First-principles data

CuSnO<sub>3</sub> (R-3) | DFT-LDA | density ρ 7.002 g/cc | mean nearest-neighbor separation 2.018 Å | cell length a 5.254 Å | unit-cell edge length c 13.70 Å | average distance from the Cu site to its 6 nearest neighbors 2.082 Å
Co<sub>2</sub>PtSi<sub>6</sub> (Immm) | DFT (PBE) | density ρ 6.381 g/cc | mean nearest-neighbor separation 2.344 Å | cell length a 3.844 Å | lattice parameter b 5.662 Å | unit-cell edge length c 11.51 Å | average distance from the Pt site to its 8 nearest neighbors 2.498 Å
CoAu<sub>4</sub> (P-1) | DFT (PBEsol) | density ρ 17.72 g/cc | mean nearest-neighbor separation 2.775 Å | cell length a 3.935 Å | lattice parameter b 4.896 Å | unit-cell edge length c 4.902 Å | average distance from the Au site to its 12 nearest neighbors 2.824 Å
hcp Nb (P63/mmc) | DFT (PBE) | density ρ 8.296 g/cc | mean nearest-neighbor separation 2.864 Å | cell length a 2.864 Å | unit-cell edge length c 5.237 Å | minimum Nb–neighbor distance d<sub>min</sub> 2.864 Å [lab value: Nb (Im-3m): density = 8.57 g/cm³ (at STP)]
HfNbO4 (P21/m) | DFT (PBEsol) | density ρ 8.531 g/cc | mean nearest-neighbor separation 2.060 Å | cell length a 5.629 Å | lattice parameter b 3.280 Å | unit-cell edge length c 7.432 Å | conventional unit cell angle β 107.9 degrees
RhNiCuAl<sub>3</sub> (Cmcm) | DFT (r2SCAN) | density ρ 6.542 g/cc | mean nearest-neighbor separation 2.463 Å | cell length a 4.251 Å | lattice parameter b 8.497 Å | unit-cell edge length c 8.604 Å | average distance from the Rh site to its 14 nearest neighbors 2.741 Å
ZrWN2 (P-6m2) | DFT (PBE) | density ρ 11.30 g/cc | mean nearest-neighbor separation 2.199 Å | cell length a 2.975 Å | unit-cell edge length c 5.807 Å | average distance from the W site to its 6 nearest neighbors 2.145 Å
Ni6Si2Ge (P-6), at 5 GPa | DFT (PBEsol) | density ρ 8.272 g/cc | mean nearest-neighbor separation 2.315 Å | shortest center-to-vertex distance in the Ni coordination polyhedron 2.273 Å | volume strain ε<sub>V</sub> -2.495 %
CSi<sub>7</sub> (Pm) | DFT (PBE) | density ρ 2.469 g/cc | mean nearest-neighbor separation 2.145 Å | cell length a 6.058 Å | lattice parameter b 3.640 Å | unit-cell edge length c 6.364 Å | conventional unit cell angle β 90.43 degrees
Pb<sub>2</sub>HfSnO<sub>6</sub> (P4/mmm) | DFT-LDA | density ρ 10.02 g/cc | mean nearest-neighbor separation 2.190 Å | cell length a 4.072 Å | unit-cell edge length c 8.071 Å | average distance from the Sn site to its 6 nearest neighbors 2.026 Å
L12 FePd<sub>3</sub>, under biaxial strain of +1.6% in the (110) plane | DFT (PBEsol) | density ρ 10.91 g/cc | mean nearest-neighbor separation 2.672 Å | shortest center-to-vertex distance in the Fe coordination polyhedron 2.672 Å | maximum distance from Fe to its first-shell neighbors 2.748 Å | strain perpendicular to the (110) plane -1.215 %
Cr3Mn3Zn2C2 (P-4m2) | DFT (PBE) | density ρ 6.782 g/cc | mean nearest-neighbor separation 2.096 Å | cell length a 3.881 Å | unit-cell edge length c 7.729 Å
ordered Sn<sub>0.25</sub>Si<sub>0.75</sub> (P3m1) | DFT (PBE) | density ρ 3.517 g/cc | mean nearest-neighbor separation 2.438 Å | cell length a 4.054 Å | unit-cell edge length c 6.732 Å | average distance from the Sn site to its 4 nearest neighbors 2.566 Å
MnFeCo<sub>2</sub> (P4/mmm) | DFT (PBEsol) | density ρ 8.544 g/cc | mean nearest-neighbor separation 2.435 Å | cell length a 3.980 Å | unit-cell edge length c 2.806 Å | average distance from the Mn site to its 8 nearest neighbors 2.435 Å
Cu (Fm-3m) | DFT (PBEsol) | density ρ 9.318 g/cc | mean nearest-neighbor separation 2.521 Å | cell length a 3.565 Å | average distance from the Cu site to its 12 nearest neighbors 2.521 Å [lab value: density = 8.96 g/cm³ (cubic, 298 K), a = 3.61 Å (cubic)]
rock salt ScN (Fm-3m), +1.5% axial strain in the [001] direction | DFT (PBEsol) | density ρ 4.338 g/cc | mean nearest-neighbor separation 2.230 Å | shortest center-to-vertex distance in the Sc coordination polyhedron 2.230 Å | maximum distance from Sc to its first-shell neighbors 2.270 Å | mean lateral strain ε<sub>lat</sub> -0.290 % [lab value: unstrained ScN (B1, Fm-3m): density = 4.21 g/cm³]
BaSr<sub>2</sub>Hf<sub>3</sub>O<sub>9</sub> (P4/mmm) | DFT (r2SCAN) | density ρ 7.824 g/cc | mean nearest-neighbor separation 2.225 Å | cell length a 4.125 Å | unit-cell edge length c 12.38 Å | average distance from the Hf site to its 6 nearest neighbors 2.063 Å
ZrTaC (R3m) | DFT (PBEsol) | density ρ 10.43 g/cc | mean nearest-neighbor separation 2.201 Å | cell length a 3.199 Å | unit-cell edge length c 15.32 Å | average distance from the Zr site to its 3 nearest neighbors 2.279 Å
HfZrO4 (C2/m) | DFT (r2SCAN) | density ρ 6.327 g/cc | mean nearest-neighbor separation 1.997 Å | cell length a 13.19 Å | lattice parameter b 3.965 Å | unit-cell edge length c 7.012 Å | conventional unit cell angle β 107.2 degrees
Sr<sub>2</sub>CaCl<sub>6</sub> (I4/mmm) | DFT (PBE) | density ρ 2.638 g/cc | mean nearest-neighbor separation 2.814 Å | cell length a 5.457 Å | unit-cell edge length c 18.09 Å | average distance from the Sr site to its 4 nearest neighbors 2.971 Å
NbMoRu<sub>6</sub> (P-6m2) | DFT (PBEsol) | density ρ 11.77 g/cc | mean nearest-neighbor separation 2.679 Å | cell length a 5.466 Å | unit-cell edge length c 4.335 Å | average distance from the Nb site to its 12 nearest neighbors 2.712 Å
MgO (P4/nmm) | PBE+D3(BJ) | density ρ 2.239 g/cc | mean nearest-neighbor separation 1.989 Å | cell length a 3.977 Å | unit-cell edge length c 3.779 Å | average distance from the Mg site to its 4 nearest neighbors 1.989 Å [lab value: MgO (periclase, Fm-3m): density = 3.58 g/cm³ (298 K)]
AgNbO<sub>3</sub> (P4/mbm) | DFT (r2SCAN) | density ρ 6.801 g/cc | mean nearest-neighbor separation 2.097 Å | cell length a 5.534 Å | unit-cell edge length c 3.966 Å | minimum Ag–neighbor distance d<sub>min</sub> 2.530 Å [lab value: a = 5.582, c = 3.959 Å (tetragonal P4/mbm, 733 K); AgNbO3 (phase not stated): density = 6.8 g/cm³ (theoretical (X-ray) density)]
CuAu-ordered Ga2SbAs (P-4m2) | DFT (PBE) | density ρ 5.206 g/cc | mean nearest-neighbor separation 2.564 Å | cell length a 4.233 Å | unit-cell edge length c 5.983 Å | average distance from the Ga site to its 4 nearest neighbors 2.593 Å